{"compound": "H-Si(100) surface (2×1, 1 H on each dimer atom)", "system": "etch step (*Si)2(*SiH)Si(CH3) + HCl(g) → (*Si)2SiCl(CH3) + *SiH2 (HCl breaking the Si-Si dimer bond), 1.18 nm² cell", "method": "r²SCAN+rVV10", "length of the newly formed Si–Cl bond in the product [angstrom]": 2.09, "length of the newly formed Si–H bond in the product [angstrom]": 1.48}